Simulation summary

According to r2SCAN on r2SCAN+rVV10 geometries, the reaction Si-N + HBr → Si-Br + H-N of one molecule with one Si-N bond in amorphous Si2N2O (mean over 3 typical bonds) (remark: the same calculation in r2SCAN+rVV10 missed its lab check on reaction energies; a learned potential made the glass; many such bonds gave no path; at some sites the attacked bond doesn't fully break) has an energy of reaction from the separated gas molecule and glass, negative when energetically favored of 2.31 eV. According to optB88-vdW//rev-vdW-DF2, *CH2CHCH → *CH2CHC + *H over Ru(0001) (remark: not checked against measurements) has a reaction energy at infinite separation of the adsorbed species of -0.33 eV. According to r2SCAN+rVV10//rev-vdW-DF2, CH3CHCH2* decomposition to CH2CHCH2* + H* over Co/Si-terminated CoSi(100) with 15.4 atoms/nm² of predeposited silicon (supercell area of 1.17 nm²) (remark: not checked against measurements; the surface itself rearranges; the layer rearranges into a higher form than its reference, and a lower one may exist; the slab's lower magnetic state isn't used) has a reaction energy at infinite separation of the adsorbed species of -0.15 eV. At the RPBE//r2SCAN+rVV10 level, the reaction Cl* + H* → HCl(g) (recombinative desorption) at neighbouring atoms of two dimers in one row (Si-Cl and Si-H) on H-covered silicon (001) surface with 2×1 periodicity, apart from the reaction site, containing one P atom in the nearest like top-layer site not bonded to the reaction site (H-free P, 2.36 nm² cell) (remark: not checked against measurements) shows a reaction energy to the separated products of 2.73 eV, a reaction energy with products still adsorbed of 2.83 eV and a desorption energy of the gaseous product of -0.10 eV. According to rev-vdW-DF2//r2SCAN+rVV10, the reaction N-H* + Ru(PhEt)(Et-chd) → N-Ru(Et-chd)(PhEt·H)* (Ru(PhEt)(Et-chd) = (1-ethyl-1,4-cyclohexadiene)(ethylbenzene)ruthenium) at a full inhibitor layer of acetic acid (bound by AcOH + NH2* → C2H3O2* + NH3; 4.3 per nm²), less one molecule per cell, on NH2/NH-terminated amorphous Si3N4 (4.3 NH2/nm², 4.3 NH/nm²) (surface cell area 1.16 nm²) (remark: not checked against measurements; its edge-sharing tetrahedra may be unusually reactive; one patch of a glass that a learned potential made; the slab has a lower form) has an E(adsorbed products) − E(separated reactants) of 1.08 eV. According to r2SCAN+rVV10, the reaction O-H* + AlEt3 → O-AlEt2* + C2H6 (first ligand exchange) on hydroxylated m-HfO2(-111) with 2.3 terminal and 2.3 bridging OH groups per nm² (1.31 nm² supercell) (remark: not checked against measurements; other bonds change too) has a ΔE_rxn from the separated reactants to the separated products of -3.22 eV and a reaction energy from separated reactants to adsorbed products, before desorption of -2.60 eV. According to RPBE//rev-vdW-DF2, the reaction MoO2I2* + AlH3* → AlH3I* + MoO2I* on Mo(110) (remark: this method puts whole depositions too far uphill; a bond is so stretched that an adsorbate may be little more than its pieces) has a reaction energy at infinite separation of the adsorbed species of 0.35 eV. At the rev-vdW-DF2 level, the reaction CH2CHC* → CHCHC* + H* on Ir(111) (remark: not checked against measurements) shows a reaction energy at infinite separation of the adsorbed species of 0.11 eV. According to HSE06-D3(BJ)//r2SCAN+rVV10, the etch step (*O)3Si(NH2) + HCl(g) → (*O)3SiCl + NH3(g) (HCl replacing NH2) on hydroxylated α-cristobalite SiO2(101) (4.9 OH/nm², single silanols) (cell area 1.63 nm²) (remark: not checked against measurements) has a ΔE (separated reactants → separated products) of -0.22 eV, a reaction energy from separated reactants to adsorbed products of -0.44 eV and a desorption energy of the gas-phase product of 0.21 eV. According to optB88-vdW//rev-vdW-DF2, the reaction Mo(N(CH3)2)* → Mo* + N(CH3)2* on Si-terminated Mo3Si(110) (remark: this method puts whole depositions too far uphill) has a reaction energy at infinite separation of the adsorbed species of 0.47 eV. According to r2SCAN+rVV10, the reaction Zr-O + H2O → Zr-OH + H-O of one molecule with one Zr-O bond in amorphous phase of ZrO2 (for one representative 2.05 Å Zr–O bond, attacked Zr coordinated by 6 O, leaving O by 3 Zr, at 99° and 125° to the breaking bond) (remark: this method missed its lab check on reaction energies; a learned potential made the glass; other bonds change too; the search is unsure in glasses with a metal; the attacked bond doesn't fully break) has an energy of reaction from the separated gas molecule and glass, negative when energetically favored of -0.08 eV. At the r2SCAN on r2SCAN+rVV10 geometries level, the reaction P=O + HF → P(F)-OH of one molecule with one P=O bond in phosphosilicate glass with one P to eight Si (modelled as Si32P4O74) (at one 1.45 Å bond picked for a low transition state, with the attacked P bonded to 4 O, and the double bond's O to 1 P) (remark: the same calculation in r2SCAN+rVV10 missed its lab check on reaction energies; the glass is a bond-switching model) shows an energy of reaction from the separated gas molecule and glass, negative when energetically favored of -0.11 eV. According to r2SCAN+rVV10, the reaction H* + H* → H2(g) (recombinative desorption) at the two atoms of one dimer (Ge-H and Ge-H) on otherwise Cl-covered Si(001) with a (2×1) reconstruction (2.36 nm² supercell) (remark: not checked against measurements) has a reaction energy to the separated products of 1.56 eV, a reaction energy with products still adsorbed of 1.46 eV and a desorption energy of the gaseous product of 0.10 eV. According to optB88-vdW//rev-vdW-DF2, the surface reaction Al(CH3)3Cl(ads) + Rh(CO)2(ads) → Al(CH3)2Cl(ads) + Rh(CH3)(CO)2(ads) on Rh(111) (remark: this method puts whole depositions too far uphill; a pose with a barely broken bond is lower) has a reaction energy at infinite separation of the adsorbed species of -1.04 eV. At the r2SCAN+rVV10 level, the reaction Mo(C6H6)2 → C12H11Mo* + H* (by C-H scission, on the surface's metal atoms) at a full inhibitor layer of aniline (bound by aniline → C6H6N* + ½ H2; 4.5 per nm²) on clean TiN(100) surface (surface cell area 1.78 nm²) (remark: not checked against measurements; a spectator ligand has slipped on or left its metal; a structure isn't fully relaxed; other bonds change too) shows an E(adsorbed products) − E(separated reactants) of 3.40 eV. According to RPBE//rev-vdW-DF2, the reaction Ni(dmap)* + H* → Ni* + Hdmap* on Ni/Si-terminated NiSi(111) (Hdmap: 1-dimethylamino-2-propanol, dmap: 1-dimethylamino-2-propoxide) (remark: this method puts whole depositions too far uphill) has a reaction energy at infinite separation of the adsorbed species of 1.65 eV. According to r2SCAN+rVV10, the reaction O-H* + SiH4 → O-SiH3* + H2 on amorphous Al2O3 with 7.2×10¹⁴ OH/cm² (surface cell area 1.11 nm²) (remark: not checked against measurements; one patch of a glass that a learned potential made; other bonds change too; the slab has a lower form) has an E(adsorbed products) − E(separated reactants) of -0.75 eV, a ΔE_rxn (separated reactants → separated products) of -0.61 eV and a desorption energy of the gaseous by-product of 0.14 eV. According to RPBE//rev-vdW-DF2, dissociation of adsorbed CNH into adsorbed CN and an adsorbed H atom on Al-terminated γ-TiAl(110) (remark: not checked against measurements) has a reaction energy at infinite separation of the adsorbed species of -0.19 eV. At the optB88-vdW//rev-vdW-DF2 level, Sc(cyclo[CCHCHCHCH])* → Sc* + cyclo[CCHCHCHCH]* on Al/Sc-terminated Al3Sc(111) (remark: this method puts whole depositions too far uphill) shows a reaction energy at infinite separation of the adsorbed species of 1.21 eV. At the r2SCAN+rVV10//rev-vdW-DF2 level, CO* → C* + O* on the Al-terminated (110) surface of Al3Ta (remark: not checked against measurements) shows a reaction energy at infinite separation of the adsorbed species of -0.87 eV. At the RPBE//rev-vdW-DF2 level, H loss from Si3H8* to form SiH3SiHSiH3* and H* on the Si-terminated (111) facet of C54-type TiSi2 already bearing 10.3 Cl adatoms per nm² (supercell area of 1.36 nm²) (remark: not checked against measurements; the surface itself rearranges; the layer rearranges into a lower form than its reference; an adsorbed state may be short-lived; it may split as it lands; the layer rearranges into a higher form than its reference, and a lower one may exist; the layer has a lower arrangement that the search missed; may include a further rebuilding of the surface) shows a reaction energy at infinite separation of the adsorbed species of 0.87 eV. According to optB88-vdW//rev-vdW-DF2, the reaction Ti(N(CH3)2)2Cl2* → Ti(N(CH3)2)Cl2* + N(CH3)2* on Al-terminated Al3Ti(110) (remark: this method puts whole depositions too far uphill) has a reaction energy at infinite separation of the adsorbed species of -0.13 eV. At the HSE06-D3(BJ)//r2SCAN+rVV10 level, the etch step (*Si)SiH3 + H(g) → *Si• + SiH4(g) (H• breaking the last Si-Si back bond; once the site has reacted with 2 H2) on Si(100) 2×1 with both atoms of every dimer bearing one H (1.18 nm² supercell) (remark: not checked against measurements) shows a ΔE_rxn (separated reactants → separated products) of -1.16 eV, a reaction energy from the separated reactants to the adsorbed products, before desorption of -1.53 eV and a product desorption energy of 0.36 eV. According to r2SCAN on r2SCAN+rVV10 geometries, the reaction Si-O + H2O → Si-OH + H-O of one molecule with one Si-O bond in amorphous phase of Zn2SiO4 (lowest value found among bonds of this type) (remark: the same calculation in r2SCAN+rVV10 missed its lab check on reaction energies; a learned potential made the glass; the search is unsure in glasses with a metal) has an energy of reaction from the separated gas molecule and glass, negative when energetically favored of -1.83 eV.